First-principles data

| formula | space group | functional | remark | formation energy [eV per atom] |
|---|---|---|---|---|
| Ir1 Ni1 Pt1 Si3 | R3m | DFT (LDA) | doubtful: it includes the strain energy of another functional's geometry | -0.43 |
| S5 Se1 Ti3 | R3 | r2SCAN+D3(BJ) | - | -1.54 |
| LaAuSi | Pmma | DFT-r2SCAN | - | -0.83 |
| K1 P1 S1 Se1 | Cc | AM05 | - | -0.61 |
| HgCd3S2Te2 | P3m1 | MACE-MPA-0 (machine-learned potential) | - | -0.43 |
| Al1 Ga1 Po4 Sr1 | I222 | vdW-DF-cx | - | -0.53 |
| WRu2Cu | Fm-3m | DFT-HSE06 | doubtful: it includes the strain energy of another functional's geometry | 0.03 |
| Bi1 Ti2 | I4/mmm | DFT-r2SCAN | - | -0.21 |
| CaSnSb2O8 | Cmmm | MACE-MPA-0 (machine-learned potential) | - | -1.91 |
| Hf1 In1 Pt1 Rh1 | F-43m | SevenNet-0 (machine-learned potential) | - | -0.80 |
| Bi1 Ga4 P2 Sb1 | P-4m2 | DFT-PBEsol | - | -0.13 |
| C1 Ge3 Ta8 | P422 | DFT-r2SCAN | - | -0.23 |